First-principles data

- ScMn4Al8 in I4/mmm, neutral Al vacancy (14-fold site), 26-atom cell: HSE06 electronic DOS in a window of about ±0.4 eV centered on the Fermi energy 0.377 states/eV per atom, spin polarisation of the electronic states near the Fermi level -36.79 %, total magnetization of the cell 22.95 Bohr magnetons, maximum atom-resolved spin moment 3.302 Bohr magnetons
- D019 WCo3 in P63/mmc: HSE06 electronic DOS in a window of about ±0.4 eV centered on the Fermi energy 0.354 states/eV per atom, spin polarisation of the electronic states near the Fermi level 12.38 %, maximum atom-resolved spin moment 1.150 Bohr magnetons
- VPt4 in C2/m, Hf substituting for V, 1 in 6: r2SCAN electronic DOS in a window of about ±0.4 eV centered on the Fermi energy 1.088 states/eV per atom
- Cu₆BiPS₈ in F4̄3m: PBEsol electronic DOS in a window of about ±0.4 eV centered on the Fermi energy 0.393 states/eV per atom, ΔE_mix vs. P4̄3m Cu₃BiS₄ and P4̄3m Cu₃PS₄ 42.42 meV/atom